low-density a-InGaZnO4 (ρ = 5.24 g/cm³), O atom (bonded to 1 In, 1 Ga and 2 Zn; 3.74 Å from the defect) at an O vacancy (charge +2; the missing O was bonded to 2 In and 2 Zn; nearest metals In at 2.4 Å, Zn at 2.4 Å, Zn at 2.5 Å, In at 2.7 Å and Ga at 3.4 Å) / HSE06 on r²SCAN geometries (remark: such values missed their lab check; a learned potential made the glass) / ¹⁷O quadrupole coupling constant (C_Q) 3.27 MHz